We ran r2SCAN on monoclinic BaPt2S4 in P21/m and found that its isochoric specific heat at 298 K is 0.239 J/(g K).

When orthorhombic RbVO(PO4) in P212121 is calculated with r²SCAN+U, the isochoric specific heat at 298 K is 0.557 J/(g K).

When Cs2LiTlCl6 in Fm-3m is calculated with r²SCAN+rVV10, the isochoric specific heat at 298 K is 0.348 J/(g K).

When monoclinic CsFeI3 in C2/c is calculated with r²SCAN+U+rVV10, the isochoric specific heat at 298 K is 0.216 J/(g K).

We ran r2SCAN on BaBPO5 in P3121 and found that its isochoric specific heat at 298 K is 0.472 J/(g K).

We ran r²SCAN+rVV10 on trigonal Cd2SeS in P3m1 and found that its isochoric specific heat at 298 K is 0.281 J/(g K).

When SrCu3Sn4O12 in Im-3 is calculated with r2SCAN, the isochoric specific heat at 298 K is 0.408 J/(g K).

We ran r²SCAN+U on triclinic Mg2SnVO6 in P1 and found that its isochoric specific heat at 298 K is 0.586 J/(g K).

When rhombohedral Y3In3HfSe8 in R-3m is calculated with r²SCAN+rVV10, the isochoric specific heat at 298 K is 0.255 J/(g K).

When MnVF5·2H2O in Imma is calculated with r²SCAN+U, the isochoric specific heat at 298 K is 0.932 J/(g K).

When CuAlGeTe4 in I-4 is calculated with r²SCAN+rVV10, the isochoric specific heat at 298 K is 0.246 J/(g K).

We ran r²SCAN+rVV10 on orthorhombic SnSbF5 in Pbcm and found that its isochoric specific heat at 298 K is 0.465 J/(g K).

We ran r2SCAN on cubic Sm3Sb5O12 in I-43m and found that its isochoric specific heat at 298 K is 0.323 J/(g K).

We ran r2SCAN on LiBeSb in P63mc and found that its isochoric specific heat at 298 K is 0.464 J/(g K).

When cubic LiZrNiGa in F-43m is calculated with r2SCAN, the isochoric specific heat at 298 K is 0.388 J/(g K).

We ran r2SCAN on orthorhombic NaLiSe in Pnma and found that its isochoric specific heat at 298 K is 0.629 J/(g K).

When orthorhombic Mg2BN2Cl in Pbca is calculated with r2SCAN, the isochoric specific heat at 298 K is 0.874 J/(g K).

We ran r2SCAN on HgCd(SCN)4 in I-4 and found that its isochoric specific heat at 298 K is 0.483 J/(g K).

When orthorhombic SrBiO2I in Cmcm is calculated with r2SCAN, the isochoric specific heat at 298 K is 0.243 J/(g K).

When hexagonal BaSn3O4 in P-62c is calculated with r2SCAN, the isochoric specific heat at 298 K is 0.306 J/(g K).

When rhombohedral Mg2MnWO6 in R3 is calculated with r²SCAN+U, the isochoric specific heat at 298 K is 0.488 J/(g K).

When orthorhombic KNaNbOF5 in Pna21 is calculated with r2SCAN, the isochoric specific heat at 298 K is 0.713 J/(g K).

We ran r2SCAN on monoclinic Na5Hf2F13 in C2/m and found that its isochoric specific heat at 298 K is 0.598 J/(g K).

When tetragonal BeCN2 in I-4m2 is calculated with r2SCAN, the isochoric specific heat at 298 K is 1.09 J/(g K).